{"formula": "monoclinic BiSb₃S₆", "sg": "Cm, #8", "case": "at 1 GPa", "xc": "rVV10", "remark": "without LO-TO splitting", "highest Γ-point phonon frequency [1/cm]": 277}
{"formula": "monoclinic GePb₄C", "sg": "Cm, #8", "xc": "r2SCAN", "remark": "without LO-TO splitting", "highest Γ-point phonon frequency [1/cm]": 619}
{"formula": "rhombohedral ordered HgSe₀.₈Te₀.₂", "sg": "R3m, #160", "case": "uniaxial [0001] strain of +2.4%, laterally clamped", "xc": "PBEsol", "remark": "without LO-TO splitting", "highest Γ-point phonon frequency [1/cm]": 166}
{"formula": "rhombohedral ordered In₀.₅Ga₀.₅P₀.₅Sb₀.₅", "sg": "R3m, #160", "case": "uniaxially strained by +3.6% along [0001]", "xc": "PET-OMat-S (machine-learned potential)", "remark": "without LO-TO splitting", "highest Γ-point phonon frequency [1/cm]": 291}
{"formula": "BaSeO3", "sg": "P21/m", "xc": "PBEsol", "remark": "without LO-TO splitting", "highest Γ-point phonon frequency [1/cm]": 781}
{"formula": "cubic WSe₃ (tungsten triselenide)", "sg": "Pm3̄m, #221", "xc": "r2SCAN", "remark": "without LO-TO splitting", "highest Γ-point phonon frequency [1/cm]": 223}
{"formula": "orthorhombic BaMg₂O₃", "sg": "Immm, #71", "case": "at 2 GPa", "xc": "r2SCAN", "remark": "without LO-TO splitting", "highest Γ-point phonon frequency [1/cm]": 544}
{"formula": "InBPSb", "sg": "R3m", "xc": "MACE-MPA-0+D3(BJ) (machine-learned potential)", "remark": "without LO-TO splitting", "highest Γ-point phonon frequency [1/cm]": 548}
{"formula": "tetragonal Fr₂MgH₄", "sg": "I4/mmm, #139", "xc": "PBEsol", "remark": "without LO-TO splitting", "highest Γ-point phonon frequency [1/cm]": 1039}
{"formula": "GeSnO4", "sg": "P21/c", "xc": "PBEsol", "remark": "without LO-TO splitting", "highest Γ-point phonon frequency [1/cm]": 769}
{"formula": "orthorhombic LaAlSe₂", "sg": "Pmn2₁, #31", "xc": "PET-OMat-S (machine-learned potential)", "remark": "without LO-TO splitting", "highest Γ-point phonon frequency [1/cm]": 318}
{"formula": "Ti2W3", "sg": "R-3m", "xc": "PBEsol", "remark": "without LO-TO splitting", "highest Γ-point phonon frequency [1/cm]": 275}
{"formula": "1T-hafnium(IV) telluride", "case": "at 0.5 GPa", "xc": "LDA", "remark": "without LO-TO splitting", "highest Γ-point phonon frequency [1/cm]": 188}
{"formula": "rhombohedral GeCdZn₅Se₇", "sg": "R3m, #160", "xc": "PET-OMat-S (machine-learned potential)", "remark": "without LO-TO splitting", "highest Γ-point phonon frequency [1/cm]": 219}
{"formula": "orthorhombic Co₂RhAl₃", "sg": "Cmmm, #65", "xc": "PBEsol", "remark": "without LO-TO splitting", "highest Γ-point phonon frequency [1/cm]": 388}
{"formula": "trigonal BaSr₂CoSi₂O₈", "sg": "P3̄m1, #164", "xc": "r2SCAN", "remark": "without LO-TO splitting", "highest Γ-point phonon frequency [1/cm]": 1015}